| compound | symmetry | theory | result |
|---|---|---|---|
| CaRh₄Si₃ | P4/mmm, #123 | r2SCAN meta-GGA | elastic tensor component C11 249 GPa; elastic tensor component C12 139 GPa; elastic tensor component C13 93.3 GPa; elastic tensor component C33 228 GPa; elastic tensor component C44 56.4 GPa; elastic tensor component C66 133 GPa |
| CrTa2O5N | P1 | r²SCAN+U | elastic tensor component C44 118 GPa; elastic tensor component C55 118 GPa; elastic tensor component C66 221 GPa; elastic tensor component C14 0.2 GPa; elastic tensor component C15 -2.2 GPa; elastic tensor component C16 -0.7 GPa |
| Ruddlesden-Popper Sr2TiO4 | I4/mmm | r2SCAN meta-GGA | elastic tensor component C11 265 GPa; elastic tensor component C12 69.2 GPa; elastic tensor component C13 83.6 GPa; elastic tensor component C33 249 GPa; elastic tensor component C44 72.9 GPa; elastic tensor component C66 88.4 GPa |
| Ag₆PdF₁₂ | R3̄, #148 | r2SCAN meta-GGA | elastic tensor component C11 78.7 GPa; elastic tensor component C12 55.4 GPa; elastic tensor component C13 57.6 GPa; elastic tensor component C33 95.3 GPa; elastic tensor component C44 11.1 GPa; elastic tensor component C14 0.2 GPa |